Simulation summary

Al$_2$InScCu$_4$Se$_8$ [Amm2] by HSE06 (remark: doubtful: it includes the strain energy of another functional's geometry) → formation energy referenced to the I$\bar{4}$2m phases of Cu$_2$ScAlSe$_4$ and Cu$_2$InAlSe$_4$ 0.397 meV per atom